zero-bias junction of w-Al0.67Sc0.33N(0001) with Al-terminated CoAl(001) on both sides, CoAl of CsCl structure type constrained to the film's in-plane cell, ordered alloy 8 cationic layers thick with minority cations along zigzag chains, one domain, sharp interfaces; LDA on r²SCAN+rVV10 geometries (remark: not checked against measurements; sensitive to spin); internal electric field along the film normal (positive along the polarization) 4.5 MV/cm
a shorted capacitor of wurtzite Al0.67Sc0.33N (0001) between Pt(111) electrodes, 16 cation planes thick, ordered alloy with zigzag chains of the rarer cation, fcc Pt strained to fit the film, abrupt single-domain model; r²SCAN+rVV10 (remark: not checked against measurements); internal electric field along the film normal (positive along the polarization) 0.9 MV/cm
a shorted capacitor of wurtzite Al0.67Sc0.33N (0001) between Ti-ended TiN(111) electrodes, 8 cation planes thick, ordered alloy with zigzag chains of the rarer cation, rock-salt TiN strained to fit the film, abrupt single-domain model, with 2/3 N added for each outermost cation at its top interface, polarized toward the top interface; TASK on r²SCAN+rVV10 geometries (remark: not checked against measurements; the electrode is strained by up to 5.6%); internal electric field along the film normal (positive along the polarization) 7.3 MV/cm
a shorted capacitor of wurtzite AlN (0001) between Ti-ended TiN(111) electrodes, 8 cation planes thick, rock-salt TiN strained to fit the film, abrupt single-domain model; self-consistent HSE06 on r²SCAN+rVV10 geometries (remark: not checked against measurements; sensitive to spin; a hybrid is unreliable in the metal); internal electric field along the film normal (positive along the polarization) 2.1 MV/cm
shorted SrRuO3(001)/PbTiO3(001)/SrRuO3(001) MFM stack (tetragonal P4mm ferroelectric, SrO electrode termination), 17 cation planes thick, ending in TiO2, cubic perovskite SrRuO3 strained to fit the film, abrupt single-domain model, with Hf in place of all the outermost cations at its top interface, polarized toward the top interface; RPBE on r²SCAN+rVV10 geometries (remark: not checked against measurements; sensitive to spin; a band edge is near the Fermi level in r2SCAN+rVV10, so carriers may spill into the film); internal electric field along the film normal (positive along the polarization) -4.2 MV/cm
(001)-oriented polar orthorhombic ZrO2 (space group Pca2_1) between short-circuited molybdenum-terminated MoN(0001) electrodes, sharp-interface monodomain model, 8 cation planes, MoN (NiAs prototype) strained to the film's in-plane cell, cubic fluorite reference for P; RPBE on r²SCAN+rVV10 geometries (remark: not checked against measurements; the electrode is strained by up to 7.6%); internal electric field along the film normal (positive along the polarization) 3.8 MV/cm
ferroelectric orthorhombic (Pca2_1) ZrO2(001) sandwiched between RhAl(110) electrodes under short-circuit conditions, sharp-interface monodomain model, 8 cation planes, RhAl (CsCl prototype) strained to the film's in-plane cell, cubic fluorite reference for P; TASK on r²SCAN+rVV10 geometries (remark: not checked against measurements); internal electric field along the film normal (positive along the polarization) 1.7 MV/cm
MFM capacitor at V = 0 (film: Pca21 Hf0.5Zr0.5O2 (001), both electrodes: Ir (111)), 8 cation planes in the ordered alloy film, lattice mismatch taken up by straining the fcc iridium, sharp-interface monodomain model, polarization relative to the cubic fluorite parent; LDA on r²SCAN+rVV10 geometries (remark: not checked against measurements; the electrode is strained by up to 6.7%); internal electric field along the film normal (positive along the polarization) 0.5 MV/cm
wurtzite-structured AlN(0001) thin film with ruthenium (0001) top and bottom electrodes shorted together, 6 cation planes thick, hcp Ru strained to fit the film, abrupt single-domain model; RPBE on r²SCAN+rVV10 geometries (remark: not checked against measurements; the film is so thin that its interfaces distort its middle; sensitive to the k-mesh); internal electric field along the film normal (positive along the polarization) 1.4 MV/cm
tetragonal P4mm PbTiO3(001) ferroelectric capacitor with V(001) electrodes under short-circuit boundary conditions, 17 cation layers, PbO-terminated, bcc V strained to match the film, abrupt interfaces, single domain; LDA on r²SCAN+rVV10 geometries (remark: not checked against measurements; the electrode is strained by up to 7.9%; carriers spilled into the film in r2SCAN+rVV10, so barriers and fields reflect a pinned band edge, not the interface); internal electric field along the film normal (positive along the polarization) 0.1 MV/cm
ferroelectric orthorhombic (Pca2_1) Hf0.5Zr0.5O2(001) sandwiched between RuAl(110) electrodes under short-circuit conditions, thickness = 8 cation planes, ordered alloy configuration, misfit strain applied to the CsCl-type RuAl electrodes, abrupt interfaces and a single domain assumed, polarization w.r.t. nonpolar cubic fluorite; RPBE on r²SCAN+rVV10 geometries (remark: not checked against measurements); internal electric field along the film normal (positive along the polarization) -0.6 MV/cm
MFM capacitor at V = 0 (film: Pca21 Hf0.5Zr0.5O2 (111), both electrodes: Ru (0001)), 6 cation planes thick, ordered alloy, hcp Ru strained to fit the film, abrupt single-domain model, polarization counted from cubic fluorite, with 1/2 O removed for each outermost cation at its top interface, polarized away from the top interface; LDA on r²SCAN+rVV10 geometries (remark: not checked against measurements); internal electric field along the film normal (positive along the polarization) 2.4 MV/cm
tetragonal P4mm KNbO3(001) ferroelectric capacitor with Al(001) electrodes under short-circuit boundary conditions, 16 cation planes thick, ending in NbO2 below and KO above, fcc Al strained to fit the film, abrupt single-domain model, polarized away from the top interface; TASK on r²SCAN+rVV10 geometries (remark: not checked against measurements; an electrode reconstructed; sensitive to the k-mesh; carriers spilled into the film in r2SCAN+rVV10, so barriers and fields reflect a pinned band edge, not the interface); internal electric field along the film normal (positive along the polarization) -1.6 MV/cm
zero-bias junction of w-AlN(0001) with N-terminated VN(111) on both sides, single-domain slab with 8 cation planes, VN in the NaCl structure strained to fit it, atomically abrupt interfaces; RPBE on r²SCAN+rVV10 geometries (remark: not checked against measurements; the electrode is strained by up to 5.6%; an electrode reconstructed); internal electric field along the film normal (positive along the polarization) 2.7 MV/cm
a shorted capacitor of tetragonal (P4mm) BaTiO3 (001) between SrO-ended SrRuO3(001) electrodes, 21 cation planes thick, ending in TiO2, cubic perovskite SrRuO3 strained to fit the film, abrupt single-domain model; r²SCAN+rVV10 (remark: not checked against measurements); internal electric field along the film normal (positive along the polarization) -2.1 MV/cm
(001)-oriented polar orthorhombic HfO2 (space group Pca2_1) between short-circuited nitrogen-terminated VN(111) electrodes, thickness: 8 cation planes, electrodes: VN (B1) strained to the film, model: abrupt single-domain, P reference: cubic fluorite; RPBE on r²SCAN+rVV10 geometries (remark: not checked against measurements; an electrode reconstructed); internal electric field along the film normal (positive along the polarization) 8.5 MV/cm